Calculated properties

Formula, System, Method, Remark, log10(k/s⁻¹) from the adsorbed state at 100 °C, log10(k/s⁻¹) from the adsorbed state at 200 °C, log10(k/s⁻¹) from the adsorbed state at 300 °C, log10(k/s⁻¹) from the adsorbed state at 400 °C
α-cristobalite SiO2(101) surface with 4.9 single silanol groups/nm², "reaction Zr-O-H* + Ti(OMe)4 → Zr-O-Ti(OMe)3* + MeOH (next cycle's ligand exchange; following O-H* + ZrCl4 → O-ZrCl3* + HCl and then O-ZrCl3* + H2O → O-ZrCl2(OH)* + HCl and then O-ZrCl2(OH)* + H2O → O-ZrCl(OH)2* + HCl and then O-ZrCl(OH)2* + H2O → O-Zr(OH)3* + HCl; the grafted Zr is bonded to one O and one OH of the surface), 1.63 nm² cell", transition-state theory on rev-vdW-DF2//r²SCAN+rVV10, r2SCAN+rVV10 missed its lab check on barriers; the products lie above the transition state, 4.0, 5.9, 7.2, 8.1